PBEsol predicts that Ge5Si (010) (P21/m, No. 11) (film thickness: 6.0 Å, termination: H) has an E_vac − E_CBM of 3.3 eV.
OFR2 predicts that Pt substituting for Ru in Ru3Rh (P63/mmc) (1 in 18) (remark: doubtful: it includes the strain energy of another functional's geometry) has a ΔE_sub of 0.1 eV.
PET-OMat-S (machine-learned potential) gives a Ni atom occupying a Pt lattice site (Ni_{Pt}) (4-fold site) in Y2Pt3ZnGa4 (C222, No. 21) (1-in-9 replacement) a ΔE_sub of 1.0 eV.
r2SCAN+D3(BJ) gives a neutral Ti vacancy in TiN3Cl3 (P-1) (28-atom cell) an average outward movement of the atoms coordinating the defect site of 0.018 Å and a max. displacement of host atoms of 1.997 Å.
PBEsol predicts that scheelite-type KRuO4 (001) (12.6 Å thin film) has a magnetization M of 0.2 Bohr magnetons per atom.
SCAN predicts that a Sr atom occupying a Ba lattice site (Sr_{Ba}) in BaUO4 (Pbcm, No. 57) (1-in-4 replacement) has a theoretical width of the largest electronic gap close to EF of 2.483 eV and a theoretical HOMO-LUMO energy gap ΔEHL of 2.483 eV.
r2SCAN predicts that Ta substituting for Nb in Sr3Nb4O12 (Im-3) (1 in 8) has a ΔE_sub of -0.5 eV.
HSE06 gives Co2AgSn4 (10-11) (R-3m, No. 166) (10.7 Å thin film) a workfunction of 4.4 eV.
r2SCAN predicts that a Sb atom occupying an As lattice site (Sb_{As}) in BaLaNi2As2 (P-3m1, No. 164) (1-in-8 replacement) has an a of 4.178 Å, a unit-cell parameter c of 9.012 Å, a doped-site bond distance d_avg, averaged over the 3 nearest neighbours of 2.533 Å and a relative change in volume per atom of 2.082 %.
HSE06 gives the (11-20) surface of KCrS2 (P-3m1) (7.2 Å film) an E_vac − E_CBM of 2.9 eV.
EV93 predicts that BaY2Ag3 (110) (P4/mmm, No. 123) (7.9 Å thin film) has a workfunction of 2.4 eV.
r2SCAN+rVV10 predicts that In12Se3S (R-3m, No. 166) has a N(E) within ~0.4 eV of EF of 0.358 states/eV per atom.
PBEsol gives a Sn atom occupying a Ga lattice site (Sn_{Ga}) in Zr4ZnGa (I422, No. 97) (1-in-4 replacement) a ΔE_sub of 0.2 eV.
r2SCAN+rVV10 gives an Al atom occupying a Pt lattice site (Al_{Pt}) in MgPt2Zn2Ga2 (R-3m, No. 166) (1-in-8 replacement) a ΔE_sub of 2.1 eV.
TPSS predicts that a Mg atom occupying a Sc lattice site (Mg_{Sc}) in cubic Laves phase ScIr2 (1-in-8 replacement) has a N(E) within ~0.4 eV of EF of 0.783 states/eV per atom.
r2SCAN+rVV10 predicts that a neutral Co antisite on the W site (Co_{W}) in WMoRh2Co4 (Amm2, No. 38) (32-atom simulation cell) has a N(E) within ~0.4 eV of EF of 0.717 states/eV per atom, a spin polarization near the Fermi level of -16.71 %, a net spin magnetisation per cell of 19.61 μB and a maximum atom-resolved spin moment of 2.187 μB.
PBEsol+DMFT gives SmRu2Ge2 (I4/mmm, No. 139) a long-time d-shell moment in the paramagnet (maximum over sites) of 0.060 μB, a highest instantaneous on-site magnetic moment of the d electrons of 1.465 μB and a quasiparticle mass enhancement factor m*/mb of 1.107.
r2SCAN gives a neutral Ta antisite on the Cu site (Ta_{Cu}) in TaCuGe (Pnma, No. 62) (24-atom simulation cell) a N(E) within ~0.4 eV of EF of 0.349 states/eV per atom.
AM05 predicts that a neutral Cr interstitial in BiCrF6 (R-3) (32-atom cell, from the pure elements) (remark: doubtful: it includes the strain energy of another functional's geometry) has a formation energy of 2.7 eV.
PBEsol predicts that a neutral Mn-on-Ir antisite in MnIr3 (Pm-3m) (32-atom cell, Ir-rich) (remark: doubtful) has a formation energy of 0.3 eV.
PBEsol gives Ba2TiSe4 (I4/mmm, No. 139) a compression modulus of 54 GPa.
HSE06 gives a neutral Si antisite on the C site (Si_{C}) (site 1 of 4) in SnSi5C6 (Pmm2, No. 25) (48-atom simulation cell) a theoretical width of the largest electronic gap close to EF of 0.748 eV and a theoretical HOMO-LUMO energy gap ΔEHL of 0.748 eV.
HSE06 gives LiLuSe2 (R-3m, No. 166) a C44 of 20.10 GPa, a Poisson's ratio (Hill) of 0.238, a longitudinal wave velocity of the polycrystalline aggregate of 3.625 km s⁻¹, a polycrystalline transverse sound velocity of 2.126 km s⁻¹ and a Debye temperature from elastic constants of 249.6 K.
r2SCAN predicts that the (10-10) surface of MgSc2N (P63/mmc) (5.5 Å film) has an average nearest-neighbour interatomic distance of 2.359 Å, a slab thickness d between the centres of the outermost atoms of 6.488 Å and a shortest nearest-neighbor distance of 2.130 Å.
r2SCAN predicts that RuPt2Au (11-20) (R-3m, No. 166) (6.9 Å thin film) has a workfunction of 5.0 eV.
TASK predicts that Al substituting for Mg (site 1 of 3) in Mg5Zn3O8 (R-3m) (6.67% Al) has a theoretical width of the largest electronic gap close to EF of 3.122 eV and a theoretical HOMO-LUMO energy gap ΔEHL of 0.000 eV.
HSE06 gives the (11-20) surface of ZnMoN2 (P63/mmc) (4.3 Å film) a theoretical min. direct gap of 0.957 eV.
HSE06 gives a slab model of the (111) surface of WMo (around 7 Å in thickness) a N(E) within ~0.2 eV of EF of 0.652 states/eV per atom.
rVV10 gives Sc2Ge3S3Te3 (R3m, No. 160) an a of 3.952 Å and a unit-cell parameter c of 63.36 Å.
PBEsol predicts that CsGeBiBr6 (11-20) (P312, No. 149) (14.5 Å thin film) has an E_vac − E_CBM of 3.7 eV.
r2SCAN predicts that a neutral vacant Ge site (Vac_{Ge}) (next to 4 Si) in Ge3Si2C (I-4m2, No. 119) (54 atoms per supercell, pure elements as reference) has a formation energy of 2.0 eV.
HSE06 predicts that Al2S2Te (I41md, No. 109) has a theoretical energy gap of 3.6 eV.